compound & symmetry & system & functional & remark & result \\
\hline
HfNbN2 & Pbcm & - & r²SCAN & - & average volume per atom 11 Å^3/atom \\
trigonal SnSi$_{15}$ & P3m1 & neutral silicon vacancy defect (site 5 of 15), 64-atom supercell, Si-rich conditions & r²SCAN+SOC & doubtful: it includes the strain energy of another functional's geometry & E$_{f}$ 2.9 eV \\